First-principles data

Q: What does r2SCAN give for GdRu2P2 (I4/mmm)?
A: The theoretical band-gap energy is 0.00 eV.

Q: What does r²SCAN+rVV10 give for a substitutionally disordered alloy of CuGa(Te1−xSx)2 (x = 0.896) (I-42d)?
A: The mean first-shell distance R for Cu–Te pairs is 2.53 Å, the mean first-shell distance R for Cu–S pairs is 2.29 Å, the mean first-shell distance R for Ga–Te pairs is 2.55 Å and the mean first-shell distance R for Ga–S pairs is 2.30 Å.